Computed values

With one-shot HSE06 on r²SCAN+rVV10 orbitals and geometries, we obtain for a free-standing (101) film of 8 cation layers cut from polar orthorhombic (Pca21) HfO2 (polar axis c, with 1 × (O replaced by 2 Cl) on each face per 36 Å² cell) (remark: not checked against measurements; it may have no barrier to the lower form; only metastable; the k-mesh can miss a band edge) a χ (bulk CBM, P⁺ surface) of 2.40 eV and an electron affinity of the P− face measured from the bulk EC of 4.46 eV.